First-principles data

[DFT (r2SCAN)] In₂ZrF₆ (C2/m), +2% [100] uniaxial strain, lateral dimensions fixed: strain energy E_s = 0.959 meV atom⁻¹, stress along the uniaxial loading direction (positive for tension) = 0.763 GPa
[r²SCAN+D3(BJ)] TlSiS3 (P-31m), +1.5% biaxial strain in the (0001) plane, other dimensions held: strain energy E_s = 4.237 meV atom⁻¹, mean in-plane normal stress in the tension-positive convention = 1.928 GPa
[DFT-PBEsol] GaSb, (001) biaxial strain, ε = -2%: strain energy E_s = 6.179 meV atom⁻¹, mean in-plane normal stress in the tension-positive convention = -1.813 GPa
[r²SCAN+rVV10] CuCd2InSe4 (Cm), +1% biaxial strain in the (010) plane: strain energy E_s = 1.374 meV atom⁻¹, mean in-plane normal stress in the tension-positive convention = 0.842 GPa
[DFT (LDA)] PdMn₇ (Fm-3m), (001) biaxial strain, ε = -3% (remark: doubtful): strain energy E_s = 22.38 meV atom⁻¹, mean in-plane normal stress in the tension-positive convention = -14.40 GPa
[MACE-MPA-0 (machine-learned potential)] Pt2Si (I4/mmm), +2% uniaxial strain along [001] (remark: doubtful): strain energy E_s = 1.860 meV atom⁻¹, stress along the uniaxial loading direction (positive for tension) = 1.737 GPa
[SG4] Ag₂HgGeSe₂Te₂ (Fmm2), uniaxially strained by -1.5% along [100]: strain energy E_s = 0.669 meV atom⁻¹, stress along the uniaxial loading direction (positive for tension) = -0.483 GPa
[Stillinger-Weber (force field)] 8H-ZnS, (11-20) biaxial strain, ε = -0.8%: strain energy E_s = 0.776 meV atom⁻¹, mean in-plane normal stress in the tension-positive convention = -0.818 GPa